Simulation summary

With optPBE-vdW, we obtain for a BaIr2In5(100) slab (No. 71) (10.9 Å film) a calculated bandgap of 0.00 eV.
Calculations on MgCd2HgSe4 (No. 25) with DFT-HSE06 yield a calculated width of the largest electronic gap close to E_F of 1.399 eV and a calculated highest occupied to lowest unoccupied eigenvalue gap of 1.399 eV.
Calculations on a two-dimensional crystal of In7GaSe8 (No. 160) (2 layers) with HSE06+D3 yield a calculated smallest direct gap of 1.854 eV.
With HISS, we obtain for a CaSc4Zn5(101) slab (No. 123) (13.2 Å film) a work function Φ of 3.45 eV.
Calculations on Mg6SSe5 (No. 157) with M08-HX yield a calculated bandgap of 5.80 eV.
Calculations on a Sr2YCu3O6(101) slab (No. 123) (10.7 Å film) with BEEF-vdW (remark: doubtful: it includes the strain energy of another functional's geometry) yield a surface energy per unit area of 0.80 J/m2.
With r2SCAN+D3(BJ), we obtain for P replacing Se (site 2 of 5) in Sn4S3Se5 (No. 156) (1 in 15) a total spin moment m_s of the cell of 1 μ_B and a maximum site-projected spin moment of 0.286 μ_B.
With DFT-r2SCAN, we obtain for Ca2Cu4GeAs3 (C222) a DOS near E_F (about ±0.4 eV) of 0.273 states/eV per atom.
Calculations on a RuRhCoAl(11-20) slab (No. 156) (8.2 Å film) with DFT-r2SCAN yield a work function Φ of 4.31 eV.
Calculations on Cr replacing Mo in HfMoO4 (No. 141) (1 in 4) with DFT-HSE06 (remark: doubtful: it includes the strain energy of another functional's geometry) yield a ΔE_sub of 1.08 eV.
Calculations on a Ti2SnO6(11-20) slab (No. 162) (10.0 Å film) with DFT-PBEsol yield a calculated smallest direct gap of 2.373 eV.
Calculations on Rb2ReCl6 (Fm-3m) with DFT-r2SCAN (remark: not the ground state) yield a maximum site-projected spin moment of 2.065 μ_B.
Calculations on Sc5Au4In (P4/mmm) with PET-MAD-S 1.6 (machine-learned potential) yield a G_H of 35.47 GPa, an E_VRH of 94.15 GPa, an elastic constant C11 of 125.5 GPa, an elastic constant C12 of 71.01 GPa, an elastic constant C13 of 76.80 GPa and an elastic constant C33 of 116.5 GPa.
Calculations on Sn replacing In in HfIn2 (No. 123) (1 in 16) with DFT-HSE06 yield a ΔE_sub of -0.38 eV.
Calculations on a Li2SrAsH(100) slab (No. 63) (4.2 Å film) with HISS yield a calculated bandgap of 2.25 eV.
Calculations on KAuBr3 (No. 12) with r2SCAN+SOC yield a calculated smallest direct gap of 0.774 eV.
With DFT-PBEsol, we obtain for a neutral Pd-on-Te antisite in MgPd5Te (P4/mmm) (28-atom cell) a DOS near E_F (about ±0.4 eV) of 0.645 states/eV per atom.
With SevenNet-0 (machine-learned potential), we obtain for the neutral Ti vacancy (site 1 of 3) in Ti5Ru4Zn (No. 123) (40-atom cell, from the pure elements) a formation energy E_f of 3.05 eV.
Calculations on Mn3Fe3Ni4 (No. 123) with HISS yield a magnetization M of 2.27 μ_B/atom.
Calculations on Sb replacing Se (site 2 of 3) in Sn2GeS3Se3 (No. 156) (1 in 12) with r2SCAN+D3(BJ) yield a cell parameter a of 3.663 Å, a lattice constant c of 18.50 Å, an average nearest-neighbor distance at the 3-coordinate dopant site of 2.787 Å and an atomic volume change ΔΩ/Ω_0 of 1.170 %.
With PBEsol+SOC, we obtain for a (0001) film of Ru2IrO6 (about 8 Å thick ({111} on the underlying cubic axes)) a DOS near E_F (about ±0.2 eV) of 0.388 states/eV per atom.
Calculations on In replacing Sb in CaPt7Sb2P2 (No. 139) (1 in 4) with DFT-r2SCAN yield a ΔE_sub of -0.05 eV.
Calculations on BaLaMg5Si3 (No. 44) with DFT-r2SCAN yield an atomic volume of 24.0 Å3/atom.
With DFT-HSE06, we obtain for Bi replacing Sn in NbMoSn4 (No. 140) (1 in 16) a DOS near E_F (about ±0.4 eV) of 0.435 states/eV per atom.
With DFT-r2SCAN, we obtain for Sn replacing Si (4-fold site) in Mo2CoNiSi2 (No. 160) (1 in 8) a DOS near E_F (about ±0.4 eV) of 0.895 states/eV per atom.
Calculations on Pb2Sn2SeS2Te (No. 38) with PBE0-1/3 yield a calculated bandgap of 1.28 eV.
With DFT-r2SCAN, we obtain for Tl2HgSiTe4 (No. 121) a cell parameter a of 8.552 Å and a lattice constant c of 7.154 Å. In the lab, Tl2HgSiTe4 (I-42m) shows a = 8.393, c = 7.04 Å (tetragonal).
Calculations on NbW4CrN6 (No. 187) with DFT-PBEsol (remark: not the ground state) yield a cell parameter a of 2.846 Å and a lattice constant c of 16.85 Å.
Calculations on Hf3Rh2PdGaAl2 (Amm2) with PET-MAD-S 1.6 (machine-learned potential) (remark: without LO-TO splitting) yield a highest-frequency Γ mode without LO–TO splitting of 335 1/cm.
With DFT (LDA), we obtain for the neutral O vacancy (2-fold site) in CsFeS2O8 (No. 147) (36-atom cell) (remark: not the ground state) a total spin moment m_s of the cell of 15 μ_B and a maximum site-projected spin moment of 4.136 μ_B.
Calculations on Pd12Bi11AsSb4 (P1) with rev-vdW-DF2 yield a DOS near E_F (about ±0.4 eV) of 0.471 states/eV per atom.
With HISS, we obtain for a sheet of VNICl3 a calculated width of the largest electronic gap close to E_F of 3.141 eV and a calculated highest occupied to lowest unoccupied eigenvalue gap of 3.141 eV.